First-principles data

We ran r2SCAN+rVV10 on a metal-ferroelectric-metal stack of (001)-oriented P4mm KNbO$_3$ and Au(001) electrodes at zero bias (thickness 16 cation planes, NbO$_2$ at the lower interface and KO at the upper, fcc Au at the film's in-plane lattice constant, abrupt interfaces, one domain, P↑ pointing at the top interface, planes counted from the bottom, the interface P points away from) (remark: not checked against measurements) and found that its local cation–anion polar displacement normal to the interface at cation plane 1 is 0.21 Å, its local cation–anion polar displacement normal to the interface at cation plane 2 is 0.11 Å, its local cation–anion polar displacement normal to the interface at cation plane 3 is 0.20 Å, its local cation–anion polar displacement normal to the interface at cation plane 4 is 0.15 Å, its local cation–anion polar displacement normal to the interface at cation plane 5 is 0.19 Å and its local cation–anion polar displacement normal to the interface at cation plane 6 is 0.15 Å.